Relaxed structures from a DFT study of an adatom of Cr on free-standing monolayer 1T-PtSe2

They can include metastable forms and reference structures, such as a clean host or a free molecule. Learned potentials proposed many of the starting structures, and made any amorphous part.

A slab (CrPt25Se50, charge +2, net moment 4 μB), relaxed in r2SCAN+rVV10:
76
Lattice="18.4222 0 0 -9.2111 15.9541 0 0 0 19" pbc="T T F"
Se 7.369 4.248 7.423
Se 11.077 4.246 7.43
Se 9.222 7.458 7.426
Se 5.498 1.042 7.499
Se 9.213 1.042 7.458
Se 12.925 1.036 7.493
Se 1.86 1.079 7.498
Se 16.577 1.06 7.499
Se 0.005 4.237 7.53
Se 3.659 4.248 7.489
Se 14.783 4.238 7.503
Se -1.828 7.446 7.506
Se 1.827 7.445 7.502
Se 5.514 7.454 7.451
Se 12.919 7.458 7.463
Se -0.006 10.636 7.513
Se 3.671 10.643 7.497
Se -3.683 10.656 7.511
Se 7.359 10.664 7.485
Se 11.058 10.682 7.505
Se -5.552 13.845 7.546
Se -1.859 13.816 7.51
Se 1.841 13.813 7.5
Se 5.532 13.828 7.516
Se 9.203 13.814 7.496
Pt 7.377 6.382 8.75
Pt 7.369 0.004 8.808
Pt 14.731 0.011 8.843
Pt 5.546 3.203 8.778
Pt 9.22 3.191 8.754
Pt 12.896 3.19 8.786
Pt -3.681 6.379 8.81
Pt 0.002 6.378 8.843
Pt 3.69 6.385 8.8
Pt 11.061 6.38 8.757
Pt -1.846 9.574 8.834
Pt 1.838 9.572 8.829
Pt 5.524 9.568 8.798
Pt 9.21 9.561 8.781
Pt 12.892 9.576 8.811
Pt 7.371 12.737 8.843
Pt -0.006 12.763 8.832
Pt 3.681 12.761 8.833
Pt -9.202 15.952 8.78
Pt 1.842 15.952 8.804
Pt 3.698 0.037 8.869
Pt 1.879 3.199 8.856
Pt 16.565 3.177 8.853
Pt 11.024 12.747 8.866
Pt -3.695 12.771 8.854
Se 11.048 2.144 10.103
Se 7.389 2.152 10.102
Se 5.557 5.324 10.096
Se 9.217 5.318 10.071
Se 12.878 5.314 10.108
Se -3.703 8.498 10.135
Se 3.699 8.501 10.13
Se 7.379 8.488 10.096
Se 11.04 8.487 10.107
Se 0.001 14.91 10.133
Se 0.039 2.131 10.224
Se 14.712 2.134 10.166
Se 3.736 2.167 10.171
Se -1.852 5.313 10.165
Se 1.866 5.332 10.164
Se -0.002 8.507 10.159
Se -5.539 11.686 10.175
Se -1.848 11.702 10.163
Se 1.841 11.7 10.156
Se 5.524 11.679 10.155
Se 9.196 11.653 10.167
Se -7.341 14.894 10.249
Se -3.668 14.909 10.176
Se 3.677 14.897 10.156
Se 7.387 14.876 10.206
Cr 0.067 0.002 11.577

A slab (CrPt25Se50, charge +2, net moment 4 μB), relaxed in r2SCAN+rVV10:
76
Lattice="18.4222 0 0 -9.2111 15.9541 0 0 0 19" pbc="T T F"
Se 7.369 4.241 7.439
Se 5.518 7.448 7.432
Se 9.216 7.446 7.427
Se 5.515 1.047 7.49
Se 9.229 1.046 7.492
Se -0.021 4.244 7.545
Se 3.644 4.229 7.502
Se 11.092 4.228 7.495
Se 14.763 4.247 7.543
Se -1.839 7.448 7.509
Se 1.824 7.448 7.479
Se 12.916 7.448 7.473
Se -3.676 10.646 7.5
Se -0.001 10.647 7.504
Se 3.677 10.661 7.485
Se 7.367 10.677 7.484
Se 11.064 10.658 7.475
Se -5.529 13.836 7.518
Se -1.838 13.827 7.508
Se 1.853 13.837 7.527
Se 9.213 13.858 7.549
Se 1.813 1.057 7.556
Se 12.931 1.058 7.564
Se 16.58 1.063 7.573
Se 5.533 13.862 7.559
Pt 3.686 0.003 8.849
Pt 7.371 0.002 8.82
Pt 5.527 3.194 8.789
Pt 9.211 3.193 8.789
Pt -3.685 6.395 8.834
Pt 0.002 6.391 8.837
Pt 3.689 6.382 8.78
Pt 7.368 6.38 8.752
Pt 11.048 6.384 8.772
Pt -5.525 9.576 8.805
Pt -1.84 9.58 8.828
Pt 1.843 9.576 8.812
Pt 5.527 9.568 8.779
Pt 9.211 9.566 8.771
Pt -7.363 12.758 8.841
Pt -3.681 12.766 8.833
Pt 0.002 12.767 8.837
Pt 11.056 0.005 8.855
Pt -1.842 3.202 8.897
Pt 1.865 3.214 8.859
Pt 12.877 3.22 8.861
Pt 7.376 12.731 8.859
Pt 3.686 12.762 8.851
Pt -9.207 15.949 8.912
Pt 5.527 15.952 8.924
Se 7.368 2.152 10.112
Se 5.541 5.329 10.104
Se 9.198 5.331 10.098
Se -3.693 8.519 10.146
Se 0.01 8.516 10.149
Se 3.703 8.496 10.104
Se 7.371 8.49 10.091
Se 11.037 8.498 10.096
Se -5.525 11.687 10.149
Se 3.708 2.143 10.166
Se 11.029 2.149 10.166
Se -1.844 5.349 10.192
Se 1.864 5.345 10.16
Se 12.871 5.355 10.155
Se -1.841 11.702 10.157
Se 1.845 11.688 10.156
Se 5.527 11.659 10.157
Se 9.224 11.655 10.152
Se -7.347 14.873 10.202
Se -3.677 14.899 10.156
Se -0.006 14.901 10.16
Se 3.665 14.876 10.211
Se -0.025 2.115 10.288
Se 14.737 2.133 10.283
Se 7.371 14.853 10.276
Cr 16.574 1.061 11.573

A slab (CrPt25Se50, net moment 4 μB), relaxed in r2SCAN+rVV10:
76
Lattice="18.4222 0 0 -9.2111 15.9541 0 0 0 19" pbc="T T F"
Se 12.696 1.18 7.556
Se 5.506 1.077 7.72
Se 9.174 1.07 7.687
Se 7.324 4.281 7.701
Se 11.029 4.286 7.687
Se 12.902 7.447 7.737
Se 9.19 7.458 7.72
Se -1.839 13.822 7.736
Se 1.792 1.046 7.834
Se -0.015 4.225 7.817
Se 14.758 4.232 7.76
Se 3.645 4.257 7.768
Se -1.833 7.436 7.762
Se 1.836 7.45 7.776
Se 5.506 7.48 7.768
Se -3.674 10.631 7.759
Se 0.014 10.634 7.762
Se 3.703 10.665 7.817
Se 7.36 10.69 7.835
Se 11.06 10.651 7.796
Se -5.535 13.815 7.796
Se 1.872 13.821 7.76
Se 16.617 0.984 7.915
Se 5.615 13.835 7.915
Se 9.223 13.821 7.936
Pt 7.357 0.009 9.039
Pt 11.005 0.038 9.021
Pt 14.611 0.074 8.996
Pt 9.179 3.211 8.999
Pt 12.839 3.214 9.022
Pt 11.04 6.389 9.04
Pt 1.834 3.187 9.135
Pt 5.511 3.2 9.057
Pt 16.584 3.174 9.146
Pt -0.002 6.377 9.103
Pt 3.676 6.388 9.094
Pt 7.354 6.392 9.057
Pt 14.738 6.372 9.072
Pt -5.511 9.562 9.086
Pt -1.833 9.568 9.082
Pt 1.846 9.578 9.103
Pt 5.527 9.583 9.135
Pt 9.222 9.561 9.098
Pt -3.667 12.757 9.085
Pt 0.009 12.769 9.072
Pt 3.701 12.77 9.147
Pt -5.51 15.952 9.098
Pt -7.333 12.743 9.179
Pt 7.42 12.738 9.282
Pt -9.163 15.924 9.281
Se 11.002 2.158 10.333
Se 3.705 2.128 10.42
Se 7.365 2.141 10.351
Se 14.664 2.149 10.403
Se -1.855 5.33 10.427
Se 1.845 5.326 10.436
Se 5.526 5.319 10.396
Se 9.198 5.316 10.351
Se 12.873 5.324 10.38
Se -3.674 8.494 10.401
Se 0.002 8.509 10.415
Se 3.679 8.503 10.436
Se 7.38 8.492 10.42
Se 11.066 8.485 10.399
Se -5.466 11.666 10.444
Se -1.823 11.699 10.4
Se 1.826 11.706 10.427
Se -3.657 14.893 10.398
Se -0.016 14.908 10.379
Se 3.628 14.945 10.404
Se 0.001 2.147 10.515
Se 9.286 11.603 10.513
Se 5.511 11.69 10.516
Se -7.247 14.875 10.513
Se 7.937 14.564 10.964
Cr 5.911 15.73 11.444

A slab (CrPt25Se50, net moment 2 μB), relaxed in r2SCAN+rVV10:
76
Lattice="18.4222 0 0 -9.2111 15.9541 0 0 0 19" pbc="T T F"
Se 2.01 1.129 7.542
Se 12.733 1.126 7.545
Se 14.744 4.25 7.646
Se -0.005 4.25 7.647
Se 3.686 4.256 7.639
Se 7.37 4.26 7.623
Se 11.054 4.255 7.638
Se 5.534 7.46 7.645
Se 9.206 7.459 7.644
Se 5.553 1.044 7.66
Se 9.188 1.043 7.661
Se 16.582 1.049 7.687
Se -1.841 7.455 7.652
Se 1.846 7.458 7.654
Se 12.894 7.458 7.652
Se -3.688 10.642 7.684
Se 0.006 10.642 7.685
Se 3.694 10.664 7.732
Se 11.046 10.663 7.729
Se -5.559 13.814 7.722
Se -1.841 13.825 7.697
Se 1.877 13.814 7.724
Se 7.37 10.729 7.777
Se 5.62 13.821 7.922
Se 9.12 13.821 7.92
Pt 1.872 3.198 8.947
Pt 12.869 3.197 8.947
Pt 3.7 0.005 8.998
Pt 11.04 0.005 9
Pt 0.064 0.061 8.984
Pt 14.679 0.06 8.988
Pt -1.841 3.211 8.992
Pt 5.535 3.192 8.955
Pt 9.205 3.191 8.955
Pt -3.686 6.384 8.969
Pt 0.003 6.384 8.97
Pt 3.689 6.38 8.965
Pt 7.37 6.38 8.965
Pt 11.051 6.379 8.963
Pt -5.524 9.571 9.01
Pt -1.841 9.572 8.997
Pt 1.842 9.571 9.012
Pt 5.522 9.563 9.033
Pt 9.218 9.563 9.032
Pt -3.686 12.76 9.02
Pt 0.004 12.76 9.021
Pt -1.841 15.948 9.017
Pt 3.692 12.761 9.104
Pt 11.048 12.761 9.101
Pt 7.371 12.706 9.341
Se 3.699 2.144 10.29
Se 7.37 2.146 10.296
Se 11.041 2.145 10.291
Se -1.842 5.339 10.3
Se 1.846 5.32 10.295
Se 5.531 5.315 10.286
Se 9.209 5.315 10.285
Se 12.894 5.32 10.293
Se -3.68 8.494 10.312
Se -0.003 8.495 10.313
Se 3.679 8.477 10.322
Se 7.371 8.476 10.33
Se 11.062 8.476 10.32
Se -1.842 11.692 10.333
Se 0.003 2.176 10.366
Se 14.737 2.175 10.366
Se -5.499 11.682 10.363
Se 1.817 11.682 10.365
Se -7.368 14.946 10.351
Se -3.687 14.885 10.354
Se 0.004 14.885 10.355
Se 3.686 14.947 10.356
Cr 16.582 0.192 10.538
Se 5.442 11.59 10.48
Se 9.299 11.59 10.478
Se 7.369 14.1 11.458

A slab (CrPt25Se50, net moment 6 μB), relaxed in r2SCAN+rVV10:
76
Lattice="18.4222 0 0 -9.2111 15.9541 0 0 0 19" pbc="T T F"
Se 5.534 1.063 7.44
Se 9.21 1.06 7.434
Se 12.887 1.063 7.439
Se 3.685 4.263 7.439
Se 7.378 4.262 7.417
Se 11.042 4.262 7.418
Se 14.734 4.265 7.439
Se 5.521 7.45 7.432
Se 9.21 7.435 7.417
Se 12.899 7.45 7.433
Se 7.363 10.633 7.438
Se 11.058 10.632 7.439
Se 1.862 1.077 7.46
Se 16.56 1.077 7.462
Se -0.001 4.243 7.483
Se -1.837 7.446 7.458
Se 1.834 7.446 7.457
Se -3.683 10.644 7.457
Se -0.001 10.638 7.46
Se 3.681 10.644 7.457
Se -5.539 13.835 7.483
Se -1.847 13.824 7.457
Se 1.845 13.823 7.457
Se 5.537 13.836 7.483
Se 9.211 13.807 7.462
Pt 0 0.002 8.74
Pt 9.21 3.194 8.749
Pt 7.369 6.383 8.748
Pt 11.051 6.383 8.749
Pt 3.703 0.023 8.797
Pt 7.37 0.003 8.77
Pt 11.05 0.003 8.77
Pt 14.717 0.024 8.796
Pt 1.87 3.199 8.796
Pt 5.531 3.195 8.756
Pt 12.89 3.195 8.756
Pt 16.55 3.199 8.796
Pt -3.688 6.385 8.77
Pt -0.001 6.382 8.791
Pt 3.686 6.385 8.769
Pt -5.528 9.572 8.77
Pt -1.843 9.574 8.782
Pt 1.841 9.574 8.781
Pt 5.526 9.572 8.768
Pt 9.21 9.569 8.755
Pt 7.377 12.737 8.795
Pt 11.043 12.737 8.797
Pt -3.687 12.766 8.791
Pt -0.001 12.765 8.782
Pt 3.684 12.766 8.791
Se -0.001 2.131 10.146
Se 3.709 2.144 10.117
Se 7.374 2.137 10.081
Se 11.046 2.137 10.081
Se 14.711 2.144 10.117
Se -1.855 5.329 10.113
Se 1.853 5.329 10.112
Se 5.535 5.321 10.081
Se 9.21 5.32 10.07
Se 12.884 5.321 10.08
Se -3.691 8.508 10.098
Se -0.001 8.512 10.108
Se 3.689 8.508 10.096
Se 7.372 8.501 10.08
Se 11.048 8.502 10.08
Se -5.525 11.687 10.113
Se -1.843 11.701 10.108
Se 1.84 11.701 10.108
Se 5.524 11.687 10.112
Se 9.21 11.671 10.118
Se -7.368 14.893 10.149
Se -3.672 14.898 10.113
Se -0.001 14.898 10.098
Se 3.67 14.898 10.113
Se 7.365 14.89 10.146
Cr 18.417 0.002 11.583

A slab (CrPt25Se50, net moment 4 μB), relaxed in r2SCAN+rVV10:
76
Lattice="18.4222 0 0 -9.2111 15.9541 0 0 0 19" pbc="T T F"
Se 2.018 1.138 7.768
Se 5.574 1.055 7.835
Se 3.713 4.264 7.793
Se 7.438 4.278 7.833
Se 1.82 7.438 7.85
Se 5.571 7.452 7.814
Se 9.229 1.078 7.878
Se -0.059 4.22 7.95
Se -1.869 7.43 7.937
Se 9.256 7.483 7.92
Se -3.706 10.636 7.939
Se -0.027 10.63 7.903
Se 3.673 10.651 7.91
Se -1.855 13.82 7.904
Se 12.953 1.055 8.033
Se 11.121 4.247 7.965
Se 12.912 7.446 7.964
Se 7.396 10.714 7.98
Se 11.038 10.685 7.998
Se -5.568 13.822 7.96
Se 1.841 13.818 7.95
Se 14.772 4.206 8.059
Se 5.506 13.83 8.117
Se 16.561 0.988 8.207
Se 9.121 13.924 8.211
Pt 1.919 3.233 9.147
Pt 5.568 3.209 9.123
Pt 3.707 6.386 9.13
Pt 3.727 0.025 9.211
Pt 7.381 0.005 9.203
Pt 9.229 3.199 9.217
Pt 0.001 6.377 9.227
Pt 7.392 6.393 9.183
Pt -1.855 9.568 9.248
Pt 1.825 9.554 9.205
Pt 5.518 9.553 9.203
Pt -0.025 12.75 9.24
Pt -3.68 6.38 9.307
Pt 11.065 6.389 9.27
Pt -5.533 9.584 9.285
Pt 9.212 9.592 9.296
Pt 3.634 12.724 9.323
Pt -3.696 12.769 9.251
Pt 1.816 15.944 9.269
Pt 0.141 0.105 9.375
Pt -1.823 3.188 9.42
Pt 12.898 3.186 9.355
Pt -7.385 12.796 9.358
Pt 7.309 12.732 9.465
Pt 5.423 15.891 9.499
Se 7.367 2.148 10.495
Se 3.752 2.179 10.47
Se 1.896 5.347 10.5
Se 5.539 5.325 10.46
Se 0.005 8.498 10.544
Se 3.68 8.471 10.494
Se 7.344 8.489 10.547
Se 11.012 2.116 10.605
Se 9.198 5.324 10.555
Se 12.887 5.336 10.643
Se -1.809 5.367 10.64
Se -3.684 8.52 10.598
Se 11.049 8.506 10.604
Se 1.777 11.641 10.581
Se 5.429 11.561 10.649
Se -5.51 11.707 10.611
Se -1.856 11.696 10.567
Se -3.659 14.909 10.556
Se -0.033 14.88 10.564
Se -7.266 14.958 10.642
Se 0.204 2.268 10.713
Se 9.216 11.68 10.699
Se 3.522 14.832 10.693
Se 14.728 2.125 10.84
Cr 16.822 0.646 11.168
Se 6.697 14.426 11.232

A slab (CrPt25Se50, net moment 6 μB), relaxed in r2SCAN+rVV10:
76
Lattice="18.4222 0 0 -9.2111 15.9541 0 0 0 19" pbc="T T F"
Se 3.719 4.277 7.41
Se 7.368 4.253 7.412
Se 11.018 4.276 7.41
Se 5.523 7.449 7.413
Se 9.214 7.449 7.412
Se 7.368 10.597 7.41
Se 1.807 1.051 7.527
Se 5.514 1.055 7.455
Se 9.223 1.054 7.456
Se 12.929 1.051 7.527
Se -0.031 4.234 7.528
Se 14.767 4.235 7.527
Se -1.843 7.442 7.484
Se 1.826 7.442 7.457
Se 12.911 7.442 7.456
Se -3.68 10.641 7.467
Se -0.005 10.641 7.468
Se 3.68 10.654 7.457
Se 11.056 10.654 7.455
Se -5.532 13.832 7.482
Se -1.843 13.823 7.467
Se 1.846 13.832 7.484
Se 5.53 13.866 7.528
Se 9.206 13.866 7.526
Se 16.579 1.066 7.583
Pt 7.368 6.384 8.733
Pt 3.686 0.002 8.81
Pt 7.368 0.002 8.779
Pt 11.05 0.002 8.811
Pt 1.869 3.209 8.799
Pt 5.531 3.197 8.754
Pt 9.206 3.197 8.754
Pt 12.868 3.209 8.798
Pt -3.687 6.386 8.812
Pt 0.001 6.386 8.812
Pt 3.69 6.386 8.755
Pt 11.047 6.386 8.754
Pt -5.528 9.574 8.779
Pt -1.843 9.575 8.797
Pt 1.842 9.574 8.78
Pt 5.527 9.569 8.755
Pt 9.209 9.569 8.754
Pt 7.368 12.734 8.798
Pt -7.369 12.763 8.81
Pt -3.684 12.765 8.796
Pt -0.001 12.765 8.797
Pt 3.683 12.763 8.812
Pt 0.004 -0.001 8.901
Pt 14.733 0 8.902
Pt -1.843 3.198 8.902
Se 3.71 2.148 10.11
Se 7.368 2.138 10.088
Se 11.026 2.148 10.11
Se 1.871 5.333 10.111
Se 5.536 5.326 10.068
Se 9.201 5.326 10.067
Se 12.865 5.334 10.11
Se -3.694 8.519 10.117
Se 0.007 8.519 10.118
Se 3.692 8.506 10.09
Se 7.369 8.499 10.068
Se 11.045 8.506 10.088
Se -5.525 11.691 10.116
Se -1.843 11.702 10.12
Se 1.839 11.691 10.118
Se 5.529 11.67 10.11
Se 9.207 11.67 10.109
Se -3.675 14.896 10.116
Se -0.011 14.896 10.117
Se -1.843 5.355 10.17
Se -7.339 14.875 10.168
Se 3.654 14.875 10.17
Se 0.015 2.138 10.262
Se 14.72 2.139 10.26
Se 7.369 14.874 10.26
Cr 16.578 1.065 11.59

A slab (CrPt25Se50, net moment 4 μB), relaxed in r2SCAN+rVV10:
76
Lattice="18.4222 0 0 -9.2111 15.9541 0 0 0 19" pbc="T T F"
Se 7.383 4.264 7.435
Se 11.04 4.262 7.436
Se 9.21 7.43 7.436
Se 1.871 1.078 7.485
Se 5.532 1.054 7.47
Se 9.21 1.055 7.458
Se 12.895 1.056 7.47
Se 16.556 1.079 7.49
Se -0.001 4.245 7.512
Se 3.674 4.257 7.476
Se 14.739 4.261 7.465
Se -1.832 7.445 7.49
Se 1.834 7.447 7.49
Se 5.519 7.45 7.459
Se 12.902 7.45 7.456
Se -3.678 10.645 7.49
Se 0.001 10.636 7.494
Se 3.68 10.644 7.49
Se 7.362 10.645 7.476
Se 11.065 10.63 7.463
Se -5.537 13.834 7.514
Se -1.846 13.818 7.49
Se 1.847 13.819 7.491
Se 5.534 13.834 7.513
Se 9.213 13.797 7.485
Pt 3.708 0.027 8.829
Pt 7.372 0.001 8.798
Pt 11.053 0.001 8.798
Pt 14.715 0.024 8.828
Pt 1.873 3.198 8.83
Pt 5.529 3.191 8.783
Pt 9.21 3.192 8.769
Pt 12.893 3.193 8.779
Pt 16.546 3.201 8.825
Pt -3.685 6.382 8.795
Pt 0.001 6.381 8.825
Pt 3.687 6.384 8.799
Pt 7.37 6.381 8.77
Pt 11.052 6.382 8.768
Pt -5.525 9.57 8.796
Pt -1.842 9.573 8.815
Pt 1.843 9.573 8.816
Pt 5.527 9.57 8.798
Pt 9.213 9.571 8.78
Pt 7.378 12.736 8.83
Pt 11.043 12.728 8.825
Pt -3.686 12.765 8.825
Pt 0 12.763 8.816
Pt 3.686 12.764 8.825
Pt -9.203 15.951 8.754
Se 7.376 2.138 10.104
Se 11.046 2.139 10.102
Se -1.855 5.328 10.146
Se 1.856 5.328 10.147
Se 5.54 5.319 10.105
Se 9.211 5.318 10.088
Se 12.883 5.319 10.1
Se -3.692 8.505 10.126
Se 0 8.51 10.143
Se 3.693 8.505 10.127
Se 7.376 8.497 10.104
Se 11.048 8.498 10.101
Se -5.525 11.681 10.145
Se -1.842 11.699 10.143
Se 1.842 11.699 10.144
Se 5.526 11.684 10.147
Se -3.668 14.898 10.146
Se 0 14.899 10.128
Se 3.671 14.897 10.147
Se 0.008 2.125 10.167
Se 3.7 2.137 10.158
Se 14.716 2.141 10.152
Se 9.211 11.679 10.154
Se -7.361 14.89 10.178
Se 7.374 14.889 10.168
Cr 0.003 0.002 11.565

A slab (CrPt25Se50, charge +1, net moment 5 μB), relaxed in r2SCAN+rVV10:
76
Lattice="18.4222 0 0 -9.2111 15.9541 0 0 0 19" pbc="T T F"
Se 5.528 1.057 7.449
Se 3.682 4.251 7.439
Se 7.376 4.251 7.438
Se 1.838 7.448 7.449
Se 5.528 7.45 7.437
Se 9.219 7.448 7.449
Se 1.834 1.054 7.467
Se 9.224 1.054 7.468
Se 12.878 1.074 7.455
Se 16.601 1.075 7.453
Se 14.739 4.247 7.484
Se -0.011 4.25 7.468
Se 11.068 4.25 7.469
Se -1.847 7.444 7.469
Se 12.903 7.444 7.47
Se -3.683 10.635 7.471
Se -0.001 10.641 7.468
Se 3.683 10.65 7.467
Se 7.374 10.65 7.466
Se 11.058 10.641 7.467
Se -5.528 13.822 7.467
Se -1.837 13.822 7.468
Se 1.85 13.831 7.481
Se 5.529 13.805 7.453
Se 9.207 13.83 7.481
Pt 14.74 0 8.733
Pt 0.015 0.014 8.805
Pt 3.689 0.001 8.783
Pt 7.368 0.001 8.783
Pt 11.042 0.014 8.807
Pt -1.821 3.195 8.806
Pt 1.852 3.195 8.776
Pt 5.528 3.192 8.765
Pt 9.205 3.195 8.776
Pt 12.878 3.194 8.808
Pt -3.683 6.381 8.801
Pt 0.004 6.383 8.784
Pt 3.687 6.381 8.764
Pt 7.37 6.381 8.764
Pt 11.053 6.383 8.785
Pt -5.525 9.572 8.793
Pt -1.841 9.572 8.793
Pt 1.844 9.57 8.783
Pt 5.529 9.564 8.774
Pt 9.213 9.57 8.782
Pt 3.693 12.745 8.804
Pt 7.365 12.744 8.805
Pt -7.367 12.763 8.798
Pt -3.683 12.763 8.792
Pt 0.002 12.763 8.799
Se 0.021 2.138 10.127
Se 3.693 2.136 10.099
Se 7.364 2.135 10.099
Se 11.035 2.138 10.128
Se 14.74 2.13 10.143
Se -1.831 5.324 10.125
Se 1.856 5.319 10.099
Se 5.528 5.318 10.087
Se 9.201 5.319 10.1
Se 12.888 5.323 10.126
Se -3.683 8.509 10.12
Se 0.009 8.506 10.109
Se 3.691 8.499 10.097
Se 7.366 8.499 10.097
Se 11.048 8.506 10.109
Se -5.525 11.7 10.119
Se -1.841 11.7 10.119
Se 1.844 11.689 10.123
Se 5.528 11.677 10.126
Se 9.214 11.689 10.123
Se -7.358 14.895 10.123
Se -3.683 14.898 10.108
Se -0.008 14.895 10.124
Se 3.684 14.889 10.142
Se 7.373 14.889 10.141
Cr 14.738 0.004 11.563

A slab (CrPt25Se50, charge +1, net moment 5 μB), relaxed in r2SCAN+rVV10:
76
Lattice="18.4222 0 0 -9.2111 15.9541 0 0 0 19" pbc="T T F"
Se 5.523 1.057 7.436
Se 9.217 1.057 7.436
Se 3.669 4.246 7.445
Se 11.067 4.248 7.442
Se 7.369 4.252 7.415
Se 1.834 7.445 7.438
Se 5.524 7.447 7.415
Se 9.215 7.447 7.415
Se 12.905 7.445 7.437
Se -3.681 10.637 7.444
Se -0.001 10.638 7.444
Se 3.681 10.644 7.436
Se 11.059 10.645 7.436
Se 7.37 10.653 7.441
Se -5.528 13.829 7.45
Se -1.841 13.825 7.443
Se 1.845 13.829 7.449
Se 1.836 1.063 7.466
Se 12.905 1.061 7.464
Se 16.582 1.065 7.462
Se 14.746 4.25 7.467
Se -0.004 4.251 7.467
Se -1.841 7.443 7.452
Se 5.53 13.836 7.463
Se 9.211 13.837 7.466
Pt 5.532 3.194 8.75
Pt 9.208 3.194 8.749
Pt 7.37 6.382 8.739
Pt 5.528 9.569 8.748
Pt 9.212 9.569 8.748
Pt 3.69 0.001 8.776
Pt 7.37 0 8.762
Pt 11.05 0.001 8.775
Pt -1.84 3.199 8.797
Pt 1.863 3.203 8.792
Pt 12.876 3.203 8.788
Pt -3.686 6.386 8.778
Pt 0.003 6.386 8.779
Pt 3.689 6.385 8.75
Pt 11.05 6.385 8.75
Pt -5.525 9.573 8.763
Pt -1.841 9.574 8.771
Pt 1.843 9.573 8.763
Pt 7.37 12.741 8.788
Pt -7.366 12.76 8.776
Pt -3.682 12.763 8.77
Pt 0 12.763 8.77
Pt 3.684 12.76 8.774
Pt -9.203 15.952 8.797
Pt 5.522 15.951 8.795
Se -0.007 2.124 10.148
Se 3.707 2.133 10.101
Se 7.37 2.136 10.074
Se 11.034 2.133 10.098
Se 14.747 2.122 10.144
Se -1.842 5.331 10.114
Se 1.859 5.334 10.102
Se 5.536 5.323 10.072
Se 9.204 5.323 10.072
Se 12.881 5.333 10.1
Se -3.688 8.513 10.095
Se 0.005 8.513 10.095
Se 3.694 8.505 10.074
Se 7.37 8.501 10.071
Se 11.046 8.505 10.074
Se -5.525 11.695 10.093
Se -1.841 11.701 10.094
Se 1.843 11.696 10.093
Se 5.522 11.681 10.098
Se 9.217 11.68 10.098
Se -7.356 14.885 10.112
Se -3.678 14.893 10.093
Se -0.003 14.893 10.093
Se 3.675 14.884 10.11
Se 7.37 14.901 10.144
Cr 16.572 1.063 11.585

A slab (CrPt25Se50, charge +1, net moment 3 μB), relaxed in r2SCAN+rVV10:
76
Lattice="18.4222 0 0 -9.2111 15.9541 0 0 0 19" pbc="T T F"
Se 2.043 1.137 7.774
Se 3.685 4.255 7.845
Se 5.588 1.055 7.85
Se 9.238 1.067 7.907
Se 7.425 4.282 7.853
Se 1.81 7.428 7.907
Se 5.549 7.463 7.863
Se 9.245 7.491 7.935
Se -1.843 13.812 7.936
Se -0.079 4.203 8.022
Se 11.125 4.245 7.979
Se -1.861 7.425 7.987
Se 12.919 7.443 7.984
Se -3.694 10.628 7.967
Se -0.023 10.623 7.951
Se 3.669 10.653 7.954
Se 7.385 10.738 8.01
Se 11.044 10.681 7.998
Se -5.544 13.815 7.956
Se 1.837 13.81 7.989
Se 12.948 1.044 8.068
Se 14.788 4.206 8.103
Se 5.493 13.854 8.148
Se 16.546 1.022 8.225
Se 9.145 13.934 8.178
Pt 5.565 3.207 9.148
Pt 3.744 0.018 9.214
Pt 7.385 0.002 9.23
Pt 1.911 3.193 9.19
Pt 9.224 3.202 9.231
Pt 3.698 6.377 9.183
Pt 7.385 6.398 9.207
Pt 5.52 9.566 9.246
Pt 0.176 0.119 9.32
Pt -3.685 6.382 9.347
Pt -0.002 6.367 9.288
Pt 11.058 6.393 9.281
Pt 1.827 9.549 9.254
Pt -5.533 9.583 9.301
Pt -1.853 9.563 9.293
Pt 9.21 9.602 9.307
Pt -0.023 12.745 9.285
Pt -7.374 12.796 9.344
Pt -3.689 12.763 9.274
Pt 1.811 15.942 9.306
Pt 12.886 3.189 9.371
Pt 3.634 12.726 9.362
Pt -1.837 3.194 9.51
Pt 7.328 12.775 9.478
Pt 5.407 15.888 9.565
Se 3.76 2.157 10.499
Se 7.367 2.154 10.512
Se 5.543 5.318 10.497
Se 3.689 8.469 10.54
Se 11.002 2.125 10.627
Se 1.894 5.317 10.554
Se 9.194 5.327 10.567
Se -3.696 8.521 10.633
Se 0.007 8.492 10.596
Se 7.353 8.495 10.574
Se 11.039 8.51 10.612
Se 1.786 11.64 10.625
Se -5.52 11.711 10.619
Se -1.859 11.694 10.608
Se -3.659 14.906 10.574
Se -0.036 14.882 10.602
Se -7.268 14.96 10.628
Se 12.868 5.336 10.663
Se -1.824 5.382 10.709
Se 5.456 11.595 10.682
Se 9.229 11.697 10.699
Se 3.505 14.824 10.744
Cr 16.738 0.775 10.904
Se 14.66 2.164 10.934
Se 0.186 2.275 10.85
Se 6.804 14.514 11.226
